Computed values

## tetragonal Sr2ZrRuO6 (space group P4/mmm)
AM05 results
remark: not the ground state; doubtful
magnetic moment: 0.00 μB/atom

## MgHgZnTe3 (space group Imm2), +2% uniaxial strain along [010]
PBEsol+U results
electron effective mass: 0.07 m_e

## orthorhombic VNbSe4 (space group Cmmm), (001) plane strained biaxially by +2%, remaining dimensions unchanged
GGA-PBE results
magnetic moment: 0.15 μB/atom

## orthorhombic PdHg2Zn (space group Pmm2), -1.5% (001) biaxial strain
GGA-PBEsol results
longest distance from Hg to its first shell of neighbours: 3.141 Å
strain normal to the (001) plane: 2.189 %

## Hf3Si3N8 (space group R3), +3.38% shear strain between [0001] and [1-100]
PBE0@PBE results
calculated smallest direct gap: 4.770 eV

## trigonal CrTiNbN3 (space group P3m1), -2% (0001) biaxial strain
GGA-PBE results
remark: doubtful
density of states within about 0.4 eV of the Fermi level: 0.431 states/eV per atom
energy relative to the unstrained cell: 11.96 meV/atom

## Sn4S5Se3 (space group Cm)
PET-OMat-S (machine-learned potential) results
formation energy: -0.36 eV/atom

## orthorhombic TiTaCoAl3 (space group Amm2), +2.25% (010) biaxial strain
DFT-LDA results
density of states within about 0.2 eV of the Fermi level: 0.465 states/eV per atom
energy relative to the unstrained cell: 8.676 meV/atom
mean in-plane stress, positive in tension: 4.216 GPa

## trigonal In3P2As (space group P3m1)
GFN1-xTB (tight binding) results
shear modulus (Hill average): 20.83 GPa
Young's modulus (Hill average): 56.24 GPa
elastic constant C11: 94.46 GPa
elastic constant C12: 48.64 GPa
elastic constant C13: 43.36 GPa
elastic constant C33: 101.5 GPa

## rhombohedral ordered CoGe0.25Si0.75 (space group R3), +0.5% (0001) biaxial strain
MACE-MPA-0 (machine-learned potential) results
energy relative to the unstrained cell: 0.741 meV/atom
mean in-plane stress, positive in tension: 2.110 GPa

## zinc-blende GaSb (space group F-43m)
PBE+D3(BJ) results
bulk modulus: 49 GPa
observed: bulk modulus 56 GPa (zincblende)

## orthorhombic Ba3SnTi2O9 (space group Cmmm)
MACE-MPA-0 (machine-learned potential) results
remark: without LO-TO splitting
highest zone-center phonon: 694 cm-1